First-principles data

Compound; Symmetry; Case; Method; Density of states within about 0.2 eV of the Fermi energy [states/eV per atom]
tetragonal Nb5CN4(110); I4/m; 14.8 Å film; DFT (PBEsol); 0.396